First-principles data

zinc diarsenide (C2221) was studied in r2SCAN+rVV10, where its calculated density equals 4.98 g/cm3 and its cohesive energy E_c equals 2.75 eV/atom. As measured, ZnAs2 (P21/c) has a density of 5.08 g/cm³.